DFT results

Compound; Symmetry; Case; Method; Remark; Isotropic part of the manganese-55 hyperfine interaction [MHz]; Axial hyperfine constant b(⁵⁵Mn) (A∥ = A_iso + 2b) [MHz]
zinc blende gallium phosphide; #216; substitutional Mn on the Ga site (Mn(Ga)), charge 0, spin 2, about C3v symmetry, nucleus: Mn with 4 P at 2.40 to 2.42 Å, part of the defect and with the most spin; PBEsol on HSE06 geometries; "transition-metal guests' couplings missed their lab check; the orbital term is left out, and may be large"; -56.3; -8.74
wurtzite GaN; P63mc; Mn on Ga's site next to Sc on Ga's site, charge +2, spin 1, about Cs symmetry, nucleus: Mn with 4 N at 1.78 to 1.81 Å, part of the defect and with the most spin; HSE06 hybrid DFT; "transition-metal guests' couplings missed their lab check; the orbital term is left out, and may be large"; -72.7; -6.06
tetragonal rutile tin dioxide; -; substitutional Mn on the Sn site (Mn(Sn)), charge +1, spin 2, about C2v symmetry, nucleus: Mn with 6 O at 1.85 to 2.05 Å, part of the defect and with the most spin; HSE06 hybrid DFT; "transition-metal guests' couplings missed their lab check; the orbital term is left out, and may be large"; -100; 4.16